Compound  Symmetry  Functional  Formation energy per atom [eV atom⁻¹]
WSc6Sb2  P-62m, no. 189  r2SCAN  -0.57
K3LaBi2Te6  C2/m  r2SCAN+rVV10  -1.06